Ca$_{2}$CoAlCr$_{2}$O$_{8}$ (011) in P2$_{1}$/c
functional: RPBE
adsorption energy of whole CO2 in RPBE: -0.25 eV

PbZr2O6 in P21/c
functional: r2SCAN
magnetic moment: 0.00 μB/atom

Hg$_{2}$AlBr$_{5}$ in P2$_{1}$
functional: HSE06
calculated band gap: 3.57 eV

Heusler Fe$_{2}$TiAl
functional: r2SCAN
formation energy: -0.26 eV/atom

SrCo$_{2}$F$_{6}$ (001) in Cm
functional: r2SCAN
surface energy: 0.55 J/m2

MoTc$_{2}$Al in Fm$\bar{3}$m, H$_{i}$
functional: r2SCAN
binding energy of one added H atom: -0.43 eV
volume that one added H atom takes up: 3.0 Å³
change of the cell's net moment with one H atom added: 0.00 μB

CaAl$_{12}$Si$_{4}$O$_{27}$ in P$\bar{3}$
functional: r2SCAN+rVV10
calculated band gap: 6.45 eV

Ag$_{12}$Te in P4/nmm
functional: r2SCAN+rVV10
bulk modulus: 96 GPa

LiTa(BO3)2 in R-3
functional: r2SCAN
formation energy: -2.73 eV/atom

SrGe4O9 in P321
functional: HSE06
calculated least direct gap: 5.22 eV
calculated band gap with spin-orbit coupling: 5.22 eV
density: 4.84 g/cm³
energy above competing phases: -18 meV/atom

KAcO$_{2}$ in R$\bar{3}$m
functional: r2SCAN
magnetic moment: 0.00 μB/atom

Nb$_{2}$O$_{3}$ (10$\bar{1}$1) in R$\bar{3}$
functional: r2SCAN
adsorption energy of whole CH4 in r2SCAN: -0.23 eV

Co3SbTe3Se2 in P21
functional: r2SCAN
formation energy: -0.22 eV/atom

BiPdO4 in Cmmm
functional: r2SCAN
bulk modulus: 172 GPa

BiAsO$_{3}$ in P2$_{1}$/c
functional: r2SCAN
volume: 17.2 Å³/atom

ZrSb$_{2}$ (110) in I4/mcm
functional: r2SCAN
work function: 4.60 eV

Na$_{5}$Mg$_{10}$In$_{4}$GaTe$_{20}$ in I$\bar{4}$
functional: HSE06
calculated band gap with spin-orbit coupling: 2.43 eV

V6O7 in R-3
functional: r2SCAN
formation energy: -2.42 eV/atom

K2NiF4-type Rb$_{2}$MgF$_{4}$
functional: r2SCAN+rVV10
shear modulus: 23 GPa
Young's modulus: 60 GPa

LiScTe2 in R-3m
functional: G₀W₀@r2SCAN (with r2SCAN's spin-orbit coupling added)
calculated least direct gap by G0W0 with spin-orbit coupling: 2.15 eV
calculated excess of the least direct gap over the band gap by G0W0 with spin-orbit coupling: 0.78 eV

Ca3Co2Ge3O12 in Ia-3d
functional: r2SCAN+U
formation energy: -2.27 eV/atom

Ga2SiTe in I-42d, (110) surface
functional: r2SCAN+rVV10
surface energy: 0.81 J/m2

Sc2Si2O7 in P-1
functional: r2SCAN
bulk modulus: 102 GPa

Al$_{4}$Ge$_{3}$O$_{12}$ in P2$_{1}$2$_{1}$2
functional: r2SCAN, without spin-orbit coupling, averaged at 300 K, over all directions
mean hole mass: 2.89 mₑ